Calculations on the recoil ejection of TiF from the surface of fluorinated anatase TiO2(101), with 5.2 terminal F and 5.2 bridging F per nm² (TiF (bridging ligands included) given a 24.8 eV kick normal to and out of the surface, 5 Ti-O and 1 F-Ti bonds to the surface, Ti lying 2.80 Å below the top atom, 1.16 nm² lateral cell, 0 K, one MD run) with r2SCAN molecular dynamics yield a polar ejection angle θ of TiF3 at the moment of escape of 30 °, a translational kinetic energy of TiF3 parallel to the surface at the moment of escape of 1.05 eV, a ro-vibrational KE of TiF3 upon detachment from the surface of 2.48 eV, an instantaneous kinetic energy of the substrate atoms as the TiF3 breaks clear of 4.49 eV and a largest slab-atom displacement at the moment the ejected TiF3 comes clear of 1.20 Å.